DFT results

r2SCAN + transition-state theory gives missing oxygen atom in a low-density amorphous InGaZnO₄ network of 4.75 g/cm³ (structure 5, 168 atoms per cell) (remark: a learned potential made the glass; not checked against measurements; corrected for the glass's own relaxation) an activation energy of diffusion for the defect in the +2 charge state, 100–400 °C of 1.21 eV and a log10 of the frequency factor D0 for diffusion in cm²/s, charge +2, 100–400 °C of -1.9.